| Compound | Case | Theory | Remark | Segregation energy from the sixth atomic layer to the second atomic layer (a fourfold site) (negative if favourable) [eV] | Segregation energy from the sixth atomic layer to the second atomic layer (a threefold site) (negative if favourable) [eV] | Segregation energy from the sixth atomic layer to the fourth atomic layer (negative if favourable) [eV] |
|---|---|---|---|---|---|---|
| GaAs (111)A (clean, 2x2 reconstruction) | neutral Sb atom on As's site, 1.66 nm² supercell | RPBE//r2SCAN+rVV10 | r2SCAN+rVV10 missed its lab check | -0.11 | -0.24 | -0.07 |